Computed values

Crystal & Space group & Case & Functional & Remark & Result & lab value \\
\hline
MgScNi & No. 63 & (001) slab, t_film = 3.8 Å & mBEEF & - & DOS near E_F (about ±0.2 eV) 0.853 states/eV per atom & - \\
RhPd4Ni4 & - & (100) film, about 8 Å thick (on the ordered crystal's own axes), with Pt for the outermost Ni & hybrid DFT (HSE06) & - & DOS near E_F (about ±0.2 eV) 0.413 states/eV per atom; degree of spin polarisation around E_F -56.41 %; maximum site-projected spin moment 1.320 μ_B & - \\
TiWMn4 & No. 216 & magnesium-on-titanium substitution, 1/4 substitution & r²SCAN+rVV10 & - & DOS near E_F (about ±0.4 eV) 1.257 states/eV per atom & - \\
YbBr2 & No. 60 & (110) slab, t_film = 10.1 Å & HSE12s & doubtful: it includes the strain energy of another functional's geometry & surface energy σ 0.18 J/m2 & - \\
perovskite CaPbO3 & - & (001) slab, t_film = 5.7 Å & MS0 & - & ionization potential 5.36 eV & - \\
Co5InAl4 & No. 123 & - & PET-OMat-S (machine-learned potential) & - & bulk modulus B 163 GPa & - \\
Mg4NiCu & P4/mcc & - & MACE-MPA-0 (machine-learned potential) & - & lowest zone-center optical phonon frequency (negative if imaginary) 72.74 1/cm & - \\
NiBiSe & No. 198 & (001) slab, t_film = 9.2 Å & PET-OMat-S (machine-learned potential) & - & surface energy σ 0.39 J/m2 & - \\
BaLaAgS3 & No. 11 & (010) slab, t_film = 4.2 Å & HISS+SOC & - & electron affinity (EA) 1.68 eV & - \\
A15 Ta3Au & - & - & rMS-RPBEl & - & DOS near E_F (about ±0.4 eV) 1.109 states/eV per atom & - \\
Pt8Cu & No. 139 & neutral interstitial hydrogen, simulation box of 27 atoms & DFT (r2SCAN) & - & displacement d_max of the most displaced host atom 0.081 Å & - \\
Sc5BiSe4 & No. 71 & (100) slab, t_film = 7.8 Å & HSEsol & - & DOS near E_F (about ±0.2 eV) 0.368 states/eV per atom & - \\
HfTaC2 & No. 166 & - & revTPSS & - & DOS near E_F (about ±0.4 eV) 0.269 states/eV per atom & - \\
TaTe2 & No. 187 & - & r²SCAN+D3(BJ) & - & a-axis length 3.686 Å; cell length c 27.50 Å; ρ 8.954 g/cc; mean NN distance 2.790 Å; average interlayer spacing 6.874 Å & TaTe2 (C2/m): density = 9.4 g/cm³ \\
Ca3Ag2Ge4 & No. 12 & (010) slab, t_film = 6.5 Å & hybrid DFT (HSE06) & - & work function φ 3.77 eV & - \\
ZrPdAg & No. 194 & neutral zirconium-on-palladium antisite, simulation box of 36 atoms & DFT (r2SCAN) & doubtful: the cell's symmetry or starting geometry may have kept it from a lower structure & mean outward relaxation of the nearest neighbours around the defect 0.057 Å; displacement d_max of the most displaced host atom 0.205 Å & - \\